First-principles data

With DFT-PBEsol, we obtain for MgAuP in P63/mmc (at 4 GPa) a volume of 17.1 Å³/atom.
Calculations on CH7N7O4 in Pc (at 1 GPa) with EV93 yield a calculated band gap of 2.42 eV.
With DFT-HSE06, we obtain for CSe2 in Cmce a calculated smallest direct gap of 2.813 eV.
With WC, we obtain for CdSb2 in P-3m1 a volume of 27.0 Å³/atom.
With sX-LDA, we obtain for LiNaS4Sc2 in P3m1 (at 4 GPa) a calculated band gap of 2.05 eV.
Calculations on GeO3Sn in P2_1/c with r²SCAN+rVV10 yield a mean distance from the O site to its first shell of neighbours of 1.764 Å.
Calculations on C6H14AuN4O12 in P-1 with rVV10 yield a formation energy of -0.80 eV/atom.
Calculations on CoCuRhW in F-43m with DFT-HSE06 (remark: doubtful: it includes the strain energy of another functional's geometry) yield a formation energy of 0.04 eV/atom.
With DFT-HSE06, we obtain for CrMo3V8 in C2/m ((100)-plane biaxial strain: +0.5%) a volume of 13.5 Å³/atom.
Calculations on BaHfAs2 in P63/mmc with DFT-HSE06 yield a calculated band gap of 0.00 eV.
With optB86b-vdW, we obtain for Cr2Ta5 in R-3m ((0001)-plane biaxial strain: -1.5%) a density of states within about 0.2 eV of the Fermi level of 1.119 states/eV per atom.
With optPBE-vdW, we obtain for CoFe3Hf4 in Pmmm a net magnetic moment of 0.12 μB/atom.
With DFT (LDA), we obtain for AuZn5 in P2_1/m ((010)-plane biaxial strain: -1.5%) a density of states within about 0.4 eV of the Fermi level of 0.255 states/eV per atom.
With HSE06+D3(BJ), we obtain for NbS3Se5W3 in P3m1 (remark: doubtful: it includes the strain energy of another functional's geometry) a formation energy of -0.81 eV/atom.
With HSE12s, we obtain for CrF6Pb in Fm-3m a net magnetic moment of 0.25 μB/atom.
Calculations on Ge2La2Lu2O in I4/mmm with DFT-PBEsol yield a volume of 22.6 Å³/atom.
Calculations on Y3TaO7 in Cmcm (+2.25% shear strain between [001] and [100]) with evGW0@r²SCAN yield a calculated smallest direct gap of 5.898 eV.
Calculations on AsFO in Cc with HSE06+D3 yield a mean electron effective mass of 0.84 m_e.
Calculations on As2TiW in Pmc2_1 with DFT-r2SCAN yield a volume of 16.7 Å³/atom.
Calculations on AsCs2K2Mg4Sb3 in I4mm with MVS yield a hole mass (harmonic mean over directions) of 0.615 m_e.
With Stillinger-Weber (force field), we obtain for Hg4SSe2Te in R3m ((10-10)-plane biaxial strain: -0.75%) a volume of 28.4 Å³/atom.
With r²SCAN-L, we obtain for CdMg4S2Se3 in I-4m2 a mean electron effective mass of 0.24 m_e.
Calculations on Nb2Si3V2 in C2/m with DFT-r2SCAN yield a density of states within about 0.2 eV of the Fermi level of 0.611 states/eV per atom.
Calculations on Ag2CdSnTe4 in I-42m with PET-OMat-S (machine-learned potential) (remark: without LO-TO splitting) yield a highest zone-center phonon frequency of 170 cm-1.
Calculations on Ir2Nb3 in P4/mmm with SOGGA11 yield a density of states within about 0.2 eV of the Fermi level of 0.919 states/eV per atom.
With PET-OMAD-S (machine-learned potential), we obtain for Al4AsBSb4 in Imm2 a volume of 25.4 Å³/atom.
With rev-vdW-DF2, we obtain for WMnSe4 in C2/m a formation energy of -0.33 eV/atom.
Calculations on Fe2Ni3PtRe4 in P4mm (keeping the Mn4Fe2PtNi3 lattice) with DFT-r2SCAN yield a density of states within about 0.2 eV of the Fermi level of 0.919 states/eV per atom, a spin polarisation near the Fermi level of 0.77 % and a largest spin moment on one atom of 2.401 μB.
With AM05, we obtain for H6MnNaRb2 in P-3m1 a formation energy of -0.17 eV/atom.
With DFT-r2SCAN, we obtain for Cu2O4Y in I4_1/a ((001)-plane biaxial strain: +3%) a volume of 11.3 Å³/atom.
Calculations on Cd3Hf5 in P4/mmm with PET-OMat-S (machine-learned potential) yield a bulk modulus of 84 GPa.
With r²SCAN+rVV10, we obtain for Se3Te3TiZr2 in P3m1 a reflectance at 589 nm of 35.16 %, a refractive index at 589 nm of 3.114, an extinction coefficient at 589 nm of 1.512, a refractive index at 193 nm of 1.623 and an extinction coefficient at 193 nm of 1.586.